NaMo(SO4)2 in P-3; r2SCAN+U; mean Na Bader volume 10.3 Å3; mean Mo Bader volume 12.6 Å3; mean S Bader volume 3.5 Å3; mean O Bader volume 15.4 Å3
Ac4CuO7 in C2/m, no. 12; r2SCAN+U; mean Cu Bader volume 13.1 Å3; mean Ac Bader volume 21.4 Å3; mean O Bader volume 14.7 Å3